First-principles data

Task: estimate the r²SCAN result for an O atom (bonded to 1 In and 2 Ga; 3.35 Å from the defect) at an O vacancy holding one H (charge -1; as H on metal; the missing O was bonded to 2 In and 1 Zn; nearest metals Zn at 1.7 Å, In at 1.7 Å, In at 2.3 Å, Zn at 3.2 Å and In at 3.3 Å) in low-density a-InGaZnO$_4$ (ρ = 5.53 g/cm³) (remark: such values missed their lab check; a learned potential made the glass; metals trap two of the electrons, and in HSE06 such forms are almost never as stable as charge +1).
Answer: ¹⁷O quadrupolar coupling constant C_Q 3.81 MHz and quadrupolar asymmetry 0.23